We ran LDA on Mg substituting for In (site 2 of 6) in In6Ga2As7Sb in Cm (1 in 18) (remark: doubtful: it includes the strain energy of another functional's geometry) and found that its ΔE_sub is -0.03 eV.

When a Si_As center in As3Y5 in P-31m (1/18 substitution) is calculated with GGA-PBEsol, the ΔE_sub is 1.07 eV.

We ran LDA on Sb substituting for S in BaLa2S4 in I-42d (1 in 16) (remark: doubtful: it includes the strain energy of another functional's geometry) and found that its ΔE_sub is 3.63 eV.

When an O_N center in BrIN2Sr4 in R-3m (1/8 substitution) is calculated with HSE (remark: doubtful: it includes the strain energy of another functional's geometry), the ΔE_sub is -2.60 eV.

We ran vdW-DF on a Cl_S center (site 3 of 3) in Hg5S3Se3Zn in P3m1 (1/9 substitution) (remark: doubtful: it includes the strain energy of another functional's geometry) and found that its ΔE_sub is 0.03 eV.

We ran r²SCAN on a N_S center in CdS2Se2Zn3 in P-4m2 (1/8 substitution) and found that its ΔE_sub is 3.64 eV.

We ran WC on a Ta_Sc center in GaPtSc in Pnma (1/8 substitution) (remark: doubtful: it includes the strain energy of another functional's geometry) and found that its ΔE_sub is 1.94 eV.

When a Pb_Ta center in B6NbTa2 in P-31m (1/6 substitution) is calculated with HSE, the ΔE_sub is 8.43 eV.

When a Br_O center (site 3 of 3) in thortveitite (scandium disilicate) in C2/m (1/21 substitution) is calculated with HSE, the ΔE_sub is 7.02 eV.

When a Ru_Ta center (7-fold site) in B4Ta3 in Immm (1/15 substitution) is calculated with SCAN+rVV10 (remark: doubtful: it includes the strain energy of another functional's geometry), the ΔE_sub is 1.54 eV.

We ran HSE on Ga substituting for Au in Ni3AuO in Pm-3m (1 in 7) (remark: doubtful: it includes the strain energy of another functional's geometry) and found that its ΔE_sub is -0.89 eV.

We ran r2SCAN+SOC on Sn substituting for Sb (site 3 of 3) in Sr2Pd3CuSb4 in P-4m2 (1 in 16) (remark: doubtful: it includes the strain energy of another functional's geometry) and found that its ΔE_sub is 0.47 eV.

We ran r2SCAN+D3(BJ) on an As_O center in lanthanum yttrium oxide in P-6m2 (1/18 substitution) and found that its ΔE_sub is 7.21 eV.

When a Cu_Fe center in FePd3 in P6_3/mmc (1/6 substitution) is calculated with HSE (remark: doubtful: it includes the strain energy of another functional's geometry), the ΔE_sub is 0.97 eV.

When an In_Sn center in Al3Ca3Sn2Zn in P31m (1/12 substitution) is calculated with PET-MAD-S 1.6 (machine-learned potential), the ΔE_sub is 0.37 eV.

We ran MACE-MPA-0 (machine-learned potential) on a Ge_Si center (site 3 of 3) in 5H-AlCaSi (1/20 substitution) and found that its ΔE_sub is -0.17 eV.